According to vdW-DF-cx, an Ir_{Co} center in rhombohedral MoRu₁₀Co [R3̄] (1 of 4 replaced) has a density of states within about 0.4 eV of the Fermi level of 1.105 states/eV per atom. According to DFT (r2SCAN), a (110) thin film of Ta₂AuAl (thickness ≈ 8 Å, Sn substituted for the outermost Al) has a density of states within about 0.2 eV of the Fermi level of 0.527 states/eV per atom. At the DFT (r2SCAN) level, elpasolite Cs2NaLaCl6 [Fm-3m] shows a volume of 33.1 Å³ per atom. According to HISS, an Ag_{Rh} center in tetragonal IrRhIn₂ [P4/mmm] (1 of 8 replaced) has a density of states within about 0.4 eV of the Fermi level of 0.304 states/eV per atom. At the DFT (LDA) level, the (010) surface of Hf2WTiO8 [Imm2] (10.1 Å film) shows a net moment of 0.01 μB per atom. According to DFT (r2SCAN), a neutral Ru-on-Ir antisite in RuIr3O8 [R-3] (24-atom cell) has a density of states within about 0.4 eV of the Fermi level of 0.581 states/eV per atom. At the DFT (r2SCAN) level, a Br_{Te} center (3-fold site) in rhombohedral Sn₂Te₃ [R3̄m] (1 of 21 replaced) shows a density of states within about 0.4 eV of the Fermi level of 0.453 states/eV per atom. At the DFT (r2SCAN) level, the (111) surface of Cs2PoI6 [Fm-3m] (20.3 Å film) shows a calculated smallest direct gap of 1.910 eV. According to DFT (LDA), a Ge_{P} center (6-fold site) in orthorhombic RbKAuP [Amm2] (1 of 8 replaced) (remark: doubtful: the moment doesn't fit the electron count, so bands are partly filled on this k-mesh) has a net spin moment of the cell of 0.770 μB and a largest spin moment on one atom of 0.301 μB. According to r²SCAN+D3(BJ), a Sb_{Si} center in orthorhombic CuGaSiO₄ [I2₁2₁2₁] (1 of 4 replaced) has a net spin moment of the cell of 1 μB and a largest spin moment on one atom of 0.409 μB. At the DFT (PBEsol) level, orthorhombic RhCo₅Ni₂(100) surface [Pmmn] (t_film = 10.1 Å) shows a calculated band gap of 0.00 eV. According to DFT (r2SCAN), orthorhombic IrGe(110) surface [Pnma] (t_film = 6.0 Å) has a work function of 4.76 eV. According to DFT (PBEsol), trigonal Fe₂Ni₇(0001) surface [P3̄1m] (t_film = 6.0 Å) has a density of states within about 0.2 eV of the Fermi level of 1.209 states/eV per atom, a spin polarisation near the Fermi level of -71.36 % and a largest spin moment on one atom of 2.665 μB. At the DFT (r2SCAN) level, perovskite CdSnO₃(100) surface (t_film = 8.4 Å) shows a surface energy of 1.38 J/m². At the DFT (PBEsol) level, an Ag_{Pt} center in tetragonal YPt₂Cu [P4/mmm] (1 of 16 replaced) shows a density of states within about 0.4 eV of the Fermi level of 0.232 states/eV per atom. At the DFT (r2SCAN) level, a Cl_{Te} center (site 2 of 6) in trigonal Be₃CdZn₂Te₆ [P3m1] (1 of 24 replaced) (remark: doubtful: the moment doesn't fit the electron count, so bands are partly filled on this k-mesh) shows a calculated widest gap near the Fermi level of 0.668 eV and a calculated gap between filled and empty levels of 0.000 eV. According to hybrid DFT (HSE06), rhombohedral SrRuIr₂Ga₄ [R3̄m] has a density of states within about 0.4 eV of the Fermi level of 0.282 states/eV per atom. At the DFT (r2SCAN) level, rhombohedral ZrBr₂ [R3̄] shows a volume of 28.3 Å³ per atom. At the DFT (PBEsol) level, the (11-20) surface of AuCoO2 [R-3m] (10.0 Å film) shows a net moment of 0.16 μB per atom. According to DFT (r2SCAN), a neutral V_{Ga} center in tetragonal Pt₅GaP [P4/mmm] (relative to the pure elements, supercell of 28 atoms) has a defect formation energy of 2.40 eV. According to HISS+SOC, an ultrathin sheet of monoclinic AuTlBr₄ [C2/m] (2-layer slab) has an ionization potential of 7.56 eV. At the mTASK level, an ultrathin sheet of trigonal Al₂Si₂P₃Br₃ [P31m] (4-layer slab) (remark: doubtful) shows an electron affinity of 4.10 eV. According to AM05, a neutral V_{Sn} center (next to 6 Ca and 3 Sr) in trigonal SrCaSn [P31m] (simulation box of 27 atoms) has a net spin moment of the cell of 0.000 μB and a largest spin moment on one atom of 0.000 μB. At the vdW-DF3-opt1 level, monoclinic ZnAl₃(010) surface [C2/m] (t_film = 7.0 Å) (remark: doubtful: it includes the strain energy of another functional's geometry) shows a surface energy of 1.02 J/m².